First-principles data

3C-CSi (F-43m, #216), Pt_{C}, charge state +1, 1 unpaired electron, free-carrier scattering neglected, defect concentration 1 × 10²⁰ cm⁻³ by HSE06 (partly with r2SCAN force constants) + T-matrix and Boltzmann transport (remark: the same calculation in r2SCAN missed its lab check on dopants that give free carriers; the defect's scattering is probably a little low; leaves out scattering by the defect's spin or reorientation; from a small supercell, whose images affect the defect strongly) → lattice thermal conductivity at 200 K 179 W/(m K), lattice thermal conductivity at 400 K 136 W/(m K), lattice thermal conductivity at 600 K 107 W/(m K)